Crystal & System & Theory & Remark & Vacuum level offset between the modified and unmodified surfaces (modified minus unmodified), referenced to the bulk-like region of the slab [eV] \\
\hline
reconstructed clean β-Si3N4(0001) surface after replacement of 0.7 N atoms per nm² with 3 F each & periodic surface cell, 1.50 nm² in area & r²SCAN+rVV10 & a rebuilt layer, which a real surface needn't reach & 0.27 \\
α-quartz SiO2(0001) with 9.7 geminal silanols per nm², after adsorbing 1.4 HCl per nm² & 1.44 nm² cell & RPBE//r²SCAN+rVV10 & - & 0.26 \\
initially clean m-HfO2(-111) after O → 2 Br exchange at 3.1 O sites per nm² & periodic surface cell, 1.31 nm² in area & r²SCAN+rVV10 & - & 1.12 \\
AlN(0001), with NH2 on three in four of the top Al atoms and NH3 on the rest, after adsorbing 8.0 HF per nm² & 1.00 nm² cell & RPBE//r²SCAN+rVV10 & the polar slab has an unscreened field & 0.81 \\
Cl/Si0.5Ge0.5(100)-(2×1) (one Cl per dimer atom) + 6.5 O(ads) per nm² & periodic surface cell, 1.23 nm² in area & r²SCAN+rVV10 & a rebuilt layer, which a real surface needn't reach; one random arrangement of the alloy; this method missed its lab check on level shifts & -0.19 \\
hydroxylated α-phase Al2O3(0001) with 15.3 bridging OH per nm², after replacing 5.1 OH per nm² with Br & periodic surface cell, 1.37 nm² in area & RPBE//r²SCAN+rVV10 & a rebuilt layer, which a real surface needn't reach & 3.67 \\
4H-SiC(0001), with one H on each top Si atom, after adsorbing 2.0 O per nm² & periodic surface cell, 0.98 nm² in area & r²SCAN+rVV10 & a rebuilt layer, which a real surface needn't reach; on the hexagonally stacked one of this polytype's two terraces; this method missed its lab check on level shifts & -0.28 \\
H-terminated Si(100)-(2×1), one H per dimer atom, with 2.5 HF per nm² adsorbed & periodic surface cell, 1.18 nm² in area & HSE06//r²SCAN+rVV10 & a rebuilt layer, which a real surface needn't reach; r2SCAN+rVV10 missed its lab check on level shifts & 0.35 \\
monolayer MoS2 with 2.9 O per nm² adsorbed & periodic surface cell, 1.40 nm² in area & RPBE//r²SCAN+rVV10 & this coverage is unstable against its neighbours, or a lower structure was missed & 1.00 \\
hydroxylated monoclinic ZrO2(-111), with 4.5 bridging OH per nm², after adsorbing 6.0 HCl per nm² & 1.33 nm² cell & RPBE//r²SCAN+rVV10 & a rebuilt layer, which a real surface needn't reach & 1.65 \\
rearranged bare (010)-oriented beta-Ga2O3 surface that has adsorbed 10.2 × 10¹⁴ HF molecules/cm² & periodic surface cell, 1.37 nm² in area & RPBE//r²SCAN+rVV10 & a rebuilt layer, which a real surface needn't reach & -0.34 \\
originally adsorbate-free bixbyite In2O3(111) following oxygen-to-bromine exchange (6.8 O removed per nm², 2 Br added per O removed) & periodic surface cell, 1.78 nm² in area & r²SCAN+rVV10 & a rebuilt layer, which a real surface needn't reach & 1.41 \\